{"compound": "KTlH2Br4", "space_group": "I422", "method": "B3LYP", "stiffness matrix element C33 [GPa]": 15.05, "stiffness matrix element C44 [GPa]": 2.71, "ν_H": 0.319, "longitudinal wave speed c_L in a polycrystal [km s⁻¹]": 2.122, "transverse wave speed c_T in a polycrystalline solid [km s⁻¹]": 1.094, "Debye temperature Θ_D from the average sound velocity [K]": 116.0}